Simulation summary

At the BLYP level, Ni₂InAuSn₂ (No. 115) shows a volume per atom of 21 A^3/atom.
According to HSE, RaSr₂S₃ (No. 164) has a volume per atom of 30 A^3/atom.